crystal & symmetry & method & result \\
\hline
BaB$_4$Se$_7$ & Pmn2$_1$ & r²SCAN & m$_e$*[100] 0.34 m₀; conduction-band effective mass along c 0.85 m₀; electron effective mass m$_e$* along the b direction 2.5 m₀ \\
MnRh$_3$Ga$_4$ & P4/mmm & r²SCAN & μ_Mn 3.27 μ_B \\
Zn$_2$WMoN$_4$ & P$\bar{6}$m2 & r²SCAN & bulk-to-shear modulus ratio 2.29; v$_l$ 6.72 km/s; transverse elastic wave velocity v$_t$ 3.53 km/s; Debye velocity 3.95 km/s; Debye temperature 549 K; κ$_{ph}$,min 1.7 W/(m·K) \\
SrSnV$_2$O$_8$ & C2/c & r2SCAN shifted to the HSE06 gap & refractive index n$_c$ at 589 nm 1.92; b-axis refractive index at 589 nm 1.94; index of refraction for 589 nm light polarized perpendicular to the bc-plane 2.01 \\